DFT results

| compound | theory | remark | barrier for exchange with a surface atom [eV] |
|---|---|---|---|
| isolated Cu adatom on Cu(100) with 0.25 ML of Sn substituted into the surface layer | r²SCAN+rVV10 | not checked against measurements; the adatom is partly embedded, or the surface buckles under it; the added element's arrangement is assumed | 0.373 |